Computed values

When the reaction O-H* + HfCl4 → O-HfCl3* + HCl at a full inhibitor layer of butyltrihydroxysilane (bound by Si(nBu)(OH)3 + H* → SiC4H11O2* + H2O; 2.8 per nm²), less one molecule per cell, on amorphous SiO₂ surface bearing 4.1 OH groups per nm² (at a gas pressure of 10 Pa, in a 1.45 nm² simulation cell) is calculated with transition-state theory on HSE06-D3(BJ)//r2SCAN+rVV10 (remark: not checked against measurements; one patch of a glass that a learned potential made; the slab has a lower form; the top may be a constrained point on the way into the layer; with estimated vibrations), the E_a(from adsorbed state, 250 °C) in the Arrhenius rate law is 0.63 eV, the common logarithm of the forward reaction rate coefficient (per second, from the adsorbed state) at 250 °C is 7.0, the lg(k_rev/s⁻¹), T = 250 °C is 8.2 and the base-10 logarithm of the reactive sticking coefficient, 250 °C is 0.0.

We ran transition-state theory on rev-vdW-DF2//r2SCAN+rVV10 on the reaction Mo(cht)(CO)3 → C10H7MoO3* + H* (by C-H scission; Mo(cht)(CO)3 = tricarbonyl(cycloheptatriene)molybdenum) at a full inhibitor layer of acetylacetone (enol) (bound by Hacac → C5H7O2* + ½ H2; 2.7 per nm²), less one molecule per cell, on clean W(110) (at a gas pressure of 10 Pa, in a 1.48 nm² simulation cell) (remark: not checked against measurements; with estimated vibrations) and found that its E_a(from adsorbed state, 250 °C) in the Arrhenius rate law is 0.47 eV, its common logarithm of the forward reaction rate coefficient (per second, from the adsorbed state) at 250 °C is 8.6, its lg(k_rev/s⁻¹), T = 250 °C is 7.3 and its base-10 logarithm of the reactive sticking coefficient, 250 °C is 0.0.

We ran transition-state theory on rev-vdW-DF2//r2SCAN+rVV10 on the reaction IiPr → C9H15N2* + H* (by C-H scission; IiPr = 1,3-diisopropylimidazol-2-ylidene) on clean Ru(0001) (at a gas pressure of 10 Pa, in a 1.01 nm² simulation cell) (remark: this method missed its lab check on sticking probabilities; crowded by its periodic images) and found that its E_a(from adsorbed state, 250 °C) in the Arrhenius rate law is 0.49 eV, its common logarithm of the forward reaction rate coefficient (per second, from the adsorbed state) at 250 °C is 8.4, its lg(k_rev/s⁻¹), T = 250 °C is 6.5 and its base-10 logarithm of the reactive sticking coefficient, 250 °C is 0.0.

When the reaction [C5H7O2]* + Ru(dmbd)(CO)3 → [C5H7O2]Ru(dmbd)(CO)2* + CO (Ru(dmbd)(CO)3 = tricarbonyl(2,3-dimethylbutadiene)ruthenium) at a full inhibitor layer of acetylacetone (enol) (bound by Hacac + NH2* → C5H7O2* + NH3; 3.4 per nm²) on non-crystalline Si₃N₄ with 4.3 surface NH₂ and 4.3 surface NH per square nanometer (at a gas pressure of 10 Pa, in a 1.16 nm² simulation cell) is calculated with transition-state theory on rev-vdW-DF2//r2SCAN+rVV10 (remark: not checked against measurements; an unconfirmed saddle; its edge-sharing tetrahedra may be unusually reactive; one patch of a glass that a learned potential made; the slab has a lower form; with estimated vibrations), the E_a(from adsorbed state, 250 °C) in the Arrhenius rate law is 1.55 eV, the common logarithm of the forward reaction rate coefficient (per second, from the adsorbed state) at 250 °C is -0.7, the lg(k_rev/s⁻¹), T = 250 °C is 7.9 and the base-10 logarithm of the reactive sticking coefficient, 250 °C is -15.2.

We ran transition-state theory on r2SCAN+rVV10 on the reaction CHO2* + H2 → HCOOH + H* at a full inhibitor layer of HCOOH (bound by HCOOH + OH* → CHO2* + H2O; 4.5 per nm²) on amorphous Al2O3 with 7.2 OH per nm² (1.11 nm² cell, gas at 10 Pa) (remark: this method missed its lab check on layers' densities and losses; one patch of a glass that a learned potential made; the slab has a lower form) and found that its E_a(from adsorbed state, 250 °C) in the Arrhenius rate law is 1.44 eV, its log10(A / s⁻¹) for the reaction from the adsorbed state at 250 °C is 11.0, its common logarithm of the forward reaction rate coefficient (per second, from the adsorbed state) at 250 °C is -2.9, its lg(k_rev/s⁻¹), T = 250 °C is 11.7, its Arrhenius activation energy of the gaseous product's desorption step, 250 °C is 0.97 eV and its log10(ν_des / s⁻¹) of the gaseous product at 250 °C is 17.1.